Computed values

Task: estimate the r²SCAN result for Ga-doped rocksalt Al₀.₆₇Sc₀.₃₃N with 16.7% of the cation sites substituted (zero external stress, random alloy modelled by one Al₂₄Sc₁₆Ga₈N₄₈ SQS).
Answer: lattice constant a 4.246 Å

Q: What does HSE06 give for a Si atom (bonded to 2 Si at 2.39 to 2.45 Å and 1 Ge at 2.46 Å; 0.0 Å from the defect's centre; 0.1 Å into the Si0.75Ge0.25 from the Si0.75Ge0.25/SiO2 interface at the channel's upper face) at a Si dangling bond (backed by two Si and one Ge) (charge -1; 0.1 Å into the Si0.75Ge0.25 from the Si0.75Ge0.25/SiO2 interface at the channel's upper face) in a stack of HfO₂ with an interfacial layer of SiO₂ on Si₀.₇₅Ge₀.₂₅(001) strained to match silicon (remark: one small model of the interface; the alloy is an ordered stand-in)?
A: The net charge on Si from ground-state IAO population analysis is -0.27 e.

Task: estimate the one-shot HSE06 on r2SCAN+rVV10 orbitals and geometries result for a free-standing ZrO₂ slab (parent phase: monoclinic P21/c, orientation: (111), cation layers: 5) (H₂O coverage of 5 per 49 Å² on each side) (remark: not checked against measurements; some molecules are loosely bound and turn easily; sensitive to the arrangement of H; the k-mesh can miss a band edge).
Answer: average ionization potential of the two surfaces 6.25 eV, χ (mean of both faces) 0.78 eV and calculated E_g (counting any surface states) 5.5 eV

Task: estimate the harmonic transition-state theory on RPBE//rev-vdW-DF2 result for the Langmuir–Hinshelwood step SiF* + H* → HF* + Si* on Si-terminated tetragonal MoSi₂(112) (remark: the surface itself rearranges).
Answer: base-10 logarithm of the per-site forward rate constant in s⁻¹ at 200 °C and unit coverages -8.0, base-10 logarithm of the per-site forward rate constant in s⁻¹ at 300 °C and unit coverages -4.2 and base-10 logarithm of the per-site forward rate constant in s⁻¹ at 400 °C and unit coverages -1.6

Q: What does harmonic transition-state theory on RPBE//rev-vdW-DF2 give for the elementary step CH₂CHCHCH₂O* + O* → CH₂CHCHCHO* + OH* on Ir(211)?
A: The base-10 logarithm of the per-site forward rate constant in s⁻¹ at 200 °C and unit coverages is -12.0, the base-10 logarithm of the per-site forward rate constant in s⁻¹ at 300 °C and unit coverages is -7.7, the base-10 logarithm of the per-site forward rate constant in s⁻¹ at 400 °C and unit coverages is -4.6 and the base-10 logarithm of the per-site reverse rate constant in s⁻¹ at 300 °C and unit coverages is -11.1.

Q: What does r2SCAN-D4/SMD//B3LYP-D4 with no outer waters give for the aqueous half-reaction [SnF2(OH)4]²⁻ + 2 H⁺ + 2 e⁻ ⇌ [SnF2(OH)2]²⁻ + 2 H2O (remark: the same calculation in ωB97M-V/SMD missed its lab check; the method's mean absolute error on like measurements is 0.26 V)?
A: The standard electrode potential vs SHE is -0.18 V.

Task: estimate the RPBE//rev-vdW-DF2 result for the decomposition of surface-bound CH₂CH to surface-bound CH₂ and CH on aluminum-terminated Al₃Ta(110) (remark: not checked against measurements).
Answer: reaction energy for separately adsorbed reactants and products 0.25 eV

Task: estimate the r²SCAN result for a copper vacancy on the (111) face of fcc copper (ideal truncation of the bulk crystal) (remark: not checked against measurements).
Answer: frequency factor from Vineyard theory 7.6 THz and magnitude of the imaginary frequency along the reaction coordinate at the barrier top 2.6 THz

Task: estimate the r2SCAN+rVV10 result for La–Al co-doped polar o-phase HfO₂ (Pca2_1) with La on 3.12% and Al on 3.12% of cation sites, compensated by vacancies on 1.56% of O sites (zero external stress, one special quasi-random Hf₃₀LaAlO₆₃ cell, domain-wall-free switching with interchange of the spacer and polar layers).
Answer: average relative displacement of anions and cations on polarization reversal 0.519 Å and path-averaged Z* per anion -1.95 e

Q: What does rev-vdW-DF2 give for a single Mo_Sc defect 4.8 Å beneath the Sc-terminated ScSi(010) surface (axes c < a < b) (remark: this method missed its lab check on pure metals; run without spin, though it may be magnetic)?
A: The substitution energy of Mo for Sc relative to bulk Mo and bulk Sc is 1.51 eV.

Task: estimate the r²SCAN result for a Ga atom (bonded to 5 O; 3.71 Å from the defect) at interstitial H (charge -1; as a hydroxyl; nearest metals Ga at 2.6 Å, Ga at 2.6 Å, Ga at 2.8 Å, Ga at 2.8 Å and Ga at 2.9 Å) in amorphous Ga2O3 (remark: such values missed their lab check; a learned potential made the glass; metals trap two of the electrons, and in HSE06 such forms are almost never as stable as charge +1).
Answer: ⁷¹Ga QCC (C_Q) 13.1 MHz and η_Q 0.40

Task: estimate the HSE06 on r2SCAN geometries result for interstitial H at the intrinsic stacking fault on (111) in ZnSe (F-43m) (charge +1) (remark: not checked against measurements).
Answer: minimum segregation energy over sites in the planar fault, for the side of the polar fault on which the defect has the lower energy, negative if bound to the fault -0.058 eV

Task: estimate the r2SCAN+rVV10 result for the reconstructed fluorinated wurtzite ZnO(101̄0) surface bearing F, after replacement of 4.5 O atoms per nm² with 2 F each (in-plane supercell area: 1.34 nm2) (remark: a rebuilt layer, which a real surface needn't reach).
Answer: Q_Bader (mean, before modification) of surface Zn that ends up bonded to 1 added F 1.32 e, post-modification mean Bader charge of surface Zn bound to 1 added F 1.37 e, avg. length of intact Zn–F/Zn–O back bonds, before modification, surface Zn binding 1 added F 1.964 Å and bond distance averaged over the intact back bonds from surface Zn carrying 1 added F to its F and O neighbors, after modification 1.956 Å

Q: What does r2SCAN+rVV10 give for a shorted capacitor of wurtzite Ga0.67Sc0.33N (0001) between Nb-ended NbN(111) electrodes (8 cation planes thick, ordered alloy with zigzag chains of the rarer cation, rock-salt NbN strained to fit the film, abrupt single-domain model, at the interface that the polarization points away from) (remark: not checked against measurements; the electrode is strained by up to 6.2%)?
A: The areal density of contacts between gallium in the film and niobium in the electrode is 21.1 per nm², the minimum distance between Ga in the film and Nb in the electrode is 3.31 Å and the mean separation of film Ga and electrode Nb atoms in contact across the interface is 3.34 Å.

Q: What does rev-vdW-DF2 give for Si-terminated TiSi(210) (lattice constants b < c < a) with adsorbed SiI₂ (remark: this method missed its lab check on binding energies; a bond is so stretched that an adsorbate may be little more than its pieces)?
A: The G_ads (harmonic), 10 Pa, 200 °C is -1.67 eV, the G_ads (harmonic), 10 Pa, 300 °C is -1.40 eV and the G_ads (harmonic), 10 Pa, 400 °C is -1.14 eV.

Task: estimate the ωB97M-V/SMD//B3LYP-D4 result for the aqueous cleavage of the Si-N bond of Si(OH)3-NH2 (a cluster model of silicon nitride) by water (helped by NH4⁺) (3 further explicit waters, etchant at 1 mol/L, associative path) (remark: this method missed its lab check; the change with temperature is unreliable; ωB97M-V's Si-N barriers are far below those from measured etch rates).
Answer: ΔG‡ at 80 °C (maximum rise in G from the reactants or any prior minimum) 49.2 kJ mol⁻¹ and log10 of the per-bond transition state theory rate in s⁻¹ at 80 °C in 1 M etchant 5.6

Q: What does r2SCAN-D4//ωB97X-D3(BJ) give for the dissociative attachment process e + HfH₂ → H + HfH⁻ in the gas phase (remark: not checked against measurements)?
A: The minimum energy thermochemically required for the reaction at 0 K is 2.47 eV.

Q: What does r²SCAN give for B on N's site in rock-salt TiN (Fm-3m) (remark: not checked against measurements)?
A: The diagonal component of the isotropic elastic dipole tensor, P_11 = P_22 = P_33 (positive for lattice expansion) is 5.9 eV.

Task: estimate the GGA-PBEsol result for Mo:HfO₂, monoclinic P21/c, with Mo on 6.25% and compensating vacancies on 3.12% of the cation sites (zero external stress, random alloy modelled by one Hf₂₉Mo₂O₆₄ SQS).
Answer: mean strain-clamped static permittivity, electronic plus ionic 19.4, lowest principal low-frequency permittivity at constant strain, electronic plus ionic 16.6, ε_2^S (static, ε_1^S ≤ ε_2^S ≤ ε_3^S, principal values) 20.3 and highest principal static relative permittivity at constant strain 21.2

Task: estimate the rev-vdW-DF2 result for the reaction Ru(C2H5)Cp(CO)2* + H* → RuCp(CO)2* + C2H6* on Ru(0001) precovered with 10.1 H per nm² (1.59 nm² cell) (remark: this method missed its lab check on clean surfaces' barriers; the barrier may be too high, as the path starts above the reactants' lowest state; the search may have missed a lower arrangement of the layer).
Answer: energy barrier measured from the isolated adsorbed reactants 1.15 eV

Task: estimate the HSEsol result for Y on Al's site in alpha-Al2O3 (R-3c) (in its lowest form at each charge) (remark: not checked against measurements).
Answer: P_min (q = 0), lowest principal value of the elastic dipole tensor P_ij (P > 0 for expansion) 13.7 eV, intermediate eigenvalue of the elastic dipole tensor in charge state 0 (positive for lattice expansion) 24.9 eV and elastic dipole tensor, max. principal value (q = 0, > 0 for expansion) 24.9 eV

Task: estimate the r²SCAN result for O-site N in amorphous In-Zn mixed oxide ([In]:[Zn] = 1:1) (fourfold O site in the pristine host, with Zn at 1.97 Å and In at 2.17, 2.17 and 2.22 Å) (remark: a learned potential made the glass; not checked against measurements, and a related check on crystals missed; one site in one model).
Answer: ΔE for filling V_O with ½N₂ (q = 0 → -1, E_F = E_CBM, negative if favorable) 1.01 eV and ΔE for filling V_O with ½N₂ (q = +2 → -1, E_F = E_CBM, negative if favorable) 1.84 eV

Task: estimate the r²SCAN result for an O atom (bonded to 1 In and 3 Zn; 3.32 Å from the defect) at interstitial H (charge -1; as a hydroxyl; nearest metals In at 2.6 Å, Zn at 2.7 Å, In at 2.8 Å, Zn at 2.8 Å and Zn at 2.9 Å) in amorphous In-Zn mixed oxide with a molar In-to-Zn ratio of 1:2 (remark: not checked against measurements; a learned potential made the glass; metals trap two of the electrons, and in HSE06 such forms are almost never as stable as charge +1; includes a lasting rearrangement of the glass; without the cell's charged background, about 0.2 eV higher per unit of positive charge; with the core hole its sign may differ).
Answer: initial-state ΔBE(O 1s) vs. the O mean in the defect-free film 0.43 eV and initial-state oxygen 1s core-electron binding energy minus that of the same atom without the defect 0.01 eV

Q: What does HSE06 give for an O vacancy near the interface of amorphous SiO2 on amorphous InGaZnO4 (model 2) (3.2 Å into the amorphous InGaZnO4 from interface 1, total charge +2, reaction: H in the O vacancy + H on a nearby anion → the vacancy + H2) (remark: one path at one site in one model; may include a change elsewhere in the stack; not checked against measurements)?
A: The energy barrier from the initial state to the transition state is 1.38 eV.